Simulation summary

hybrid DFT (HSE06) predicts that monoclinic (P21/c) HfO2 with Mg on 3.12% of the cation sites and W on 3.12% of the cation sites (stress-free, one quasi-random Hf30MgWO64 cell) (remark: not checked against measurements) has a pseudocubic short-axis length of 5.120 Å, a length of the middle pseudocubic axis of 5.161 Å and a largest pseudocubic lattice parameter of 5.299 Å.

optB88-vdW on rev-vdW-DF2 geometries gives an ordered monolayer of the phosphonic acid C18H39O3P (R-PO(OH)2 → RPO3H* + H*, R = octadecyl, H* on a surface anion) on bare Ga2O3(010) in its β phase (packing density 4.37 molecules/nm², 3 per supercell) (remark: not checked against measurements; the uncoated surface has a lower, rebuilt form; protons moved, so the layer isn't quite the equation's product) a grafting energy per molecule from the vapour onto the ungrafted surface (favourable when negative) of -5.41 eV.

DFT (PBEsol) predicts that wurtzite GaN alloyed with Be and Ti at 8.33% and 8.33% of the cation sites, respectively (stress-free, single Ga40Be4Ti4N48 special quasirandom structure, collective polarization reversal through the hexagonal-BN-like intermediate) (remark: the same calculation in r2SCAN+rVV10 missed its lab check; real films switch at far lower fields) has an intrinsic coercive field from max. dE/dP along the path, forward switching of 29.6 MV/cm and an E_c,int from the path's maximum slope, backward direction of 28.4 MV/cm.

RPBE on r2SCAN geometries gives the recoil ejection of H from the surface of (110) face of silicon with one hydrogen atom bonded to each outermost atom (recoil of the topmost H atom (1 H-Si bond to the surface) at 25° to the outward normal, random open azimuth, 1.25 nm² supercell at 0 K) (remark: the same calculation in r2SCAN missed its lab check on differences between elements' cohesive energies) a vertical dissociation energy for removing a neutral hydrogen atom at fixed geometry of 3.33 eV.

DFT (PBEsol) gives the zinc blende polymorph of Al0.67Sc0.33N with an anion-site As fraction of 2.08% (stress-free, Al32Sc16N47As SQS supercell, one configuration) (remark: not checked against measurements) a ΔE relative to wurtzite of 101.3 meV per formula unit.

DFT (r2SCAN) gives an In atom (bonded to 5 O; to 6 O without the defect; 3.63 Å from the defect) at interstitial H (charge -1; as H on metal; nearest metals In at 1.8 Å, In at 2.1 Å, Ga at 2.7 Å, Ga at 2.8 Å and In at 3.2 Å) in amorphous phase of In-Ga-Zn-O with 2:3:1 cation stoichiometry (remark: such values missed their lab check, which had only other elements; a learned potential made the glass; the structure isn't a minimum in HSE06; usually not the lowest form at this charge; includes a lasting rearrangement of the glass) a ¹¹⁵In NMR quadrupolar coupling parameter C_Q of 202 MHz and a η (EFG) of 0.46.

HSE06 on r2SCAN geometries predicts that an O atom (bonded to 2 In and 2 Ga at 1.95 to 2.25 Å) in amorphous In-Ga oxide (In:Ga = 1:2) (defect-free, quenched sample 6) (remark: such values missed their lab check; a learned potential made the glass) has an electric quadrupole coupling constant C_Q of the O-17 nucleus of 2.67 MHz.

DFT (r2SCAN) gives S diffusing interstitially in cubic rhodium aluminide [Pm-3m] (at the top of the highest barrier on the 3D diffusion pathway, 4 Al and 2 Rh neighboring S) a partial charge on sulfur from Bader analysis of -1.46 e and a volume of the S atom's Bader basin of 15.9 Å³.